First-principles data

formula & symmetry & method & remark & mixing energy relative to K$_{2}$HOCl and Na$_{2}$HOCl in the P21/m structure [meV/atom] \\
\hline
KNaHOCl & Pm & hybrid DFT (HSE06) & doubtful: it includes the strain energy of another functional's geometry & 8.644 \\